Computed values

At the LMBJ level, a selenium-for-phosphorus substitution (site 2 of 2) in Al<sub>7</sub>P<sub>4</sub>As<sub>3</sub> (C2) (1 in 8) shows a theoretical largest gap near E<sub>F</sub> of 2.161 eV and a theoretical electronic gap between occupied and empty levels of 0.000 eV. At the GGA-PBEsol level, Bi substituting for Sn (site 1 of 3) in Ir5Sn7 (I4mm) (1 in 21) shows an energy of substitution of 0.66 eV.